Calculated properties

Formula & Symmetry & Method & Remark & Energy of mixing ΔE$_{mix}$ (reference states: K$_2$HgO$_2$ and Rb$_2$HgO$_2$, both in space group I4/mmm) [meV/atom] \\
\hline
Rb3KHg2O4 & Amm2 & PBE+D3(BJ) & doubtful: it includes the strain energy of another functional's geometry & 6.052 \\